{"compound": "Si2H6 adsorbed on (112)-oriented, Si-terminated tetragonal MoSi2 after prior adsorption of 8.1 Cl atoms/nm²", "system": "periodic surface cell of 1.24 square nanometres", "method": "rev-vdW-DF2", "remark": "the surface itself rearranges; the layer has a lower arrangement that the search missed; may include a further rebuilding of the surface", "longest intra-adsorbate Si-H bond length [Å]": 1.50, "intra-adsorbate Si–Si bond length [Å]": 2.35}